Computed values

Within DFT (PBE), trigonal Al₃NiPt in P3m1 (+3% (0001) biaxial strain) is found to have a density of states within about 0.2 eV of the Fermi energy of 0.230 states/eV per atom, an energy difference ΔE with respect to the unstrained lattice of 23.02 meV atom⁻¹ and an average of the two in-plane principal stresses (tension taken as positive) of 7.790 GPa.

Within GFN1-xTB (tight binding), orthorhombic GeSi₄C in Imm2 (-1% uniaxial strain parallel to [001]) is found to have a density of states within about 0.2 eV of the Fermi energy of 0.034 states/eV per atom, an energy difference ΔE with respect to the unstrained lattice of 0.546 meV atom⁻¹ and a uniaxial stress σ (positive in tension) of -1.005 GPa.

tetragonal Al₂Ni₃Mn in P4/mmm was studied in DFT (PBEsol), where its density of states within about 0.2 eV of the Fermi energy equals 0.540 states/eV per atom, its spin polarization P close to the Fermi level equals -21.06 %, its shear modulus (VRH average) equals 61.54 GPa, its isotropic Young's modulus in the Voigt–Reuss–Hill (VRH) scheme equals 164.9 GPa, its elastic constant C11 equals 196.4 GPa and its elastic constant C12 equals 161.9 GPa.

cubic Ba₂AsSbS₆ in Fm3̄m (constrained to the Ba₂ScSbS₆ lattice) was studied in DFT-LDA, where its density of states within about 0.2 eV of the Fermi energy equals 0.454 states/eV per atom.

Within vdW-DF-cx, trigonal Ti₂NbS₆ in P3̄m1 (P = 3 GPa) is found to have a density of states within about 0.2 eV of the Fermi energy of 0.361 states/eV per atom.

Within DFT (PBE), NiAs-type MoN in P6₃/mmc (+4.5% (0001) biaxial strain) is found to have a density of states within about 0.2 eV of the Fermi energy of 0.520 states/eV per atom, an average electron speed at the Fermi level of 6.150 10⁵ m/s, an energy difference ΔE with respect to the unstrained lattice of 72.66 meV atom⁻¹ and an average of the two in-plane principal stresses (tension taken as positive) of 23.72 GPa.

Within DFT (PBEsol), hexagonal Ir₅Ce in P6/mmm is found to have a density of states within about 0.2 eV of the Fermi energy of 1.227 states/eV per atom.

SiC in P-6m2 was studied in DFT (PBE), where its density of states within about 0.2 eV of the Fermi energy equals 0.285 states/eV per atom, its average electron speed at the Fermi level equals 10.78 10⁵ m/s and its energy relative to the P63mc (form 1) phase equals 1305 meV atom⁻¹.